Computed values

Task: estimate the DFT-r2SCAN result for lithium rhodium iridium boride (Li7Rh5Ir2B4) in Amm2.
Answer: atomic volume 12 A^3/atom